DFT results

Formula, Symmetry, Case, Method, Remark, Dopant donor level below the conduction-band bottom [eV], "Defect's deepest level, from the nearer band edge [eV]"
LiCu4Cd10Ga5S20, "P2, no. 3", point defect In_Cd, a hydrogen-like model (on r2SCAN's band mass), a hydrogen-like estimate, 0.03, 0.03